Calculated properties

With PBEsol ΔSCF on r2SCAN+rVV10 geometries, we obtain for a C atom (in a molecule with no bond to the surface; bonded to 3 H and Si; one of 6 alike) of intact adsorbed SiMe3(NHSiMe3) on a-SiO2 (4.1 OH/nm²) (adsorption density 0.69 nm⁻²) (remark: not checked against measurements; one small patch, and a learned potential made the glass; the surface is metastable, as it has a lower form) a core-level C 1s binding-energy shift (relative to C bonded to 3 H and Si in gaseous SiMe3(NHSiMe3)) of -0.26 eV.